At the r2SCAN level, CdZn3O4 (space group Pmn21) shows a spontaneous polarization of 79.2 μC/cm², a barrier height for polarisation switching, upper bound of 66.3 meV atom⁻¹, a polar well depth ΔE per atom (upper bound) of 66.3 meV atom⁻¹, an upper bound on the ideal switching field of 20.1 MV/cm and an energy of the nonpolar reference structure relative to the polar phase of 66.3 meV atom⁻¹. At the r2SCAN level, Ca₄Bi₆O₁₃ (space group #38) (remark: signs depend on the cell's orientation) shows an e15 component of the piezoelectric stress tensor of -0.01 C/m², an e24 component of the piezoelectric stress tensor of -0.49 C/m², an e31 component of the piezoelectric stress tensor of 0.51 C/m², an e32 component of the piezoelectric stress tensor of -0.91 C/m² and an e33 component of the piezoelectric stress tensor of -0.43 C/m². At the r2SCAN level, RbZn4P3 (space group P4/mmm) shows an electron Fröhlich parameter αe of 0.963, an Eb (electron polaron) of 26 meV, an effective mass of the electron polaron of 0.32 m₀ and an effective LO phonon energy ħω_LO of 28 meV. According to r²SCAN and r²SCAN+rVV10, BiSb₃Te₃S₃ (space group #8) (remark: has imaginary modes) has a high-frequency dielectric constant ε∞ of 18.4, a refractive index (RI) of 4.29, a refractive index anisotropy (Δn) of 1.137, an electronic zero-frequency reflectivity R(0) of 0.387, an electronic polarizability αe of 60.6 Å³ per formula unit and a largest ωLO among the polar modes of 266 cm-1. At the r²SCAN and r²SCAN+rVV10 level, Cd(OH)Cl (space group P63mc) (remark: signs depend on the cell's orientation) shows an ionic contribution to the clamped EO tensor element r33 of -4.39 pm/V, an ionic contribution to the clamped EO tensor element r51 of 0.54 pm/V and an ionic contribution to the clamped EO tensor element r13 of -0.22 pm/V. At the r²SCAN+rVV10 and HSE06 level, NaGdCl4 (space group P-1) shows a frequency of the strongest IR mode of 244 cm-1, an absolute infrared intensity of the most intense band of 177 km/mol, a total integrated IR intensity of 986 km/mol and a largest ωLO among the polar modes of 305 cm-1. At the HSE06+SOC level, holes in Zr₂NiRuBi₂ (space group #122) shows a peak thermoelectric power factor per relaxation time at room temperature of 13 ×10¹⁰ W/(m K² s), a peak thermoelectric power factor per relaxation time at 600 K of 38 ×10¹⁰ W/(m K² s) and a peak thermoelectric power factor per relaxation time at 900 K of 60 ×10¹⁰ W/(m K² s). At the HSE06+SOC level, As₂P (space group #12) shows an electrical conductivity per relaxation time σ/τ of the undoped material at 900 K of 0.0013 ×10¹⁸ per Ω m s. According to r²SCAN+rVV10, Ba₂Cu₂ZrSe₅ (space group #12) (T = 300 K) has an a-axis phonon thermal conductivity κph of 1.3 W/m·K, a LTC along the b-axis of 2.4 W/m·K and a κL along c of 1.1 W/m·K. According to r²SCAN+SOC, electrons in half-Heusler LiInGe (space group #216) (remark: The undoped crystal's own electrons and holes change the coefficient by 10 μV/K or more up to 10¹⁹ per cm³ at 600 K and up to 10²⁰ at 900 K, and the second set's often at heavier doping and lower temperature too. Those values hang on the gap, and on giving electrons and holes the same relaxation time. r2SCAN can close a real gap) has a 900 K Seebeck coefficient when doped to 1e+18 carriers per cubic centimeter of -68 μV/K, a 900 K Seebeck coefficient when doped to 1e+19 carriers per cubic centimeter of -132 μV/K, a 900 K Seebeck coefficient when doped to 1e+20 carriers per cubic centimeter of -235 μV/K and a 900 K Seebeck coefficient when doped to 1e+21 carriers per cubic centimeter of -110 μV/K. According to r2SCAN, the Ir 4f core level of Ca₄IrO₆ (space group #167) (reference: iridium, in space group 225) has a core-electron binding energy (CEBE) measured from the Fermi level of 60.71 eV, a core-level shift (CLS) of -0.09 eV, a core-level shift in the initial-state approximation of 0.18 eV and a screening contribution to ΔEB of -0.27 eV. At the r²SCAN+SOC level, holes in BaZnSbF (space group #129) (remark: The undoped crystal's own electrons and holes change the coefficient by 10 μV/K or more up to 10²⁰ per cm³ at 300 K, up to 10²⁰ at 600 K and up to 10²¹ at 900 K, and the second set's often at heavier doping and lower temperature too. Those values, of which some even have their sign reversed, hang on the gap, and on giving electrons and holes the same relaxation time. r2SCAN can close a real gap) shows a 900 K Seebeck coefficient when doped to 1e+18 carriers per cubic centimeter of 4 μV/K, a 900 K Seebeck coefficient when doped to 1e+19 carriers per cubic centimeter of 5 μV/K, a 900 K Seebeck coefficient when doped to 1e+20 carriers per cubic centimeter of 20 μV/K and a 900 K Seebeck coefficient when doped to 1e+21 carriers per cubic centimeter of 61 μV/K. At the r²SCAN+rVV10 and r²SCAN level, K₂SmP₂S₇ (space group #5) (remark: signs depend on the cell's orientation) shows an e14 component of the piezoelectric stress tensor of 0.00 C/m², an e16 component of the piezoelectric stress tensor of -0.09 C/m², an e21 component of the piezoelectric stress tensor of -0.02 C/m², an e22 component of the piezoelectric stress tensor of -0.16 C/m², an e23 component of the piezoelectric stress tensor of 0.07 C/m² and an e25 component of the piezoelectric stress tensor of -0.01 C/m². At the r²SCAN+rVV10 level, Sr3B2Se6 (space group C2/c) (at 300 K) shows a frequency at 50% cumulative lattice thermal conductivity of 38 cm-1 and a frequency at 90% cumulative lattice thermal conductivity of 83 cm-1. According to r²SCAN+SOC, electrons in Tl₃TaS₄ (space group #217) has a peak thermoelectric power factor per relaxation time at room temperature of 5.0 ×10¹⁰ W/(m K² s), a peak thermoelectric power factor per relaxation time at 600 K of 19 ×10¹⁰ W/(m K² s) and a peak thermoelectric power factor per relaxation time at 900 K of 33 ×10¹⁰ W/(m K² s). At the r2SCAN level, BPSe₄ (space group #82) shows a 11 component of the elastic stiffness tensor in Voigt notation of 62.7 GPa, a 12 component of the elastic stiffness tensor in Voigt notation of -0.1 GPa, a 13 component of the elastic stiffness tensor in Voigt notation of 29.1 GPa, a 33 component of the elastic stiffness tensor in Voigt notation of 56.3 GPa, a 44 component of the elastic stiffness tensor in Voigt notation of 36.2 GPa and a 66 component of the elastic stiffness tensor in Voigt notation of 16.6 GPa.